| formula | case | theory | remark | ferroelectric modulation of the two-interface mean electron barrier (P↑ minus P↓) [eV] |
|---|---|---|---|---|
| shorted Hf₀.₅Zr₀.₅O₂-based FeCAP (Pca21 phase, (111) orientation) with Pt(111) electrodes | 6 cation planes thick, ordered alloy, fcc Pt strained to fit the film, abrupt single-domain model, polarization counted from cubic fluorite, with Si in place of all the outermost cations at its top interface | r2SCAN+rVV10 | not checked against measurements; an electrode reconstructed; rough, as the potential in the film isn't linear | -0.98 |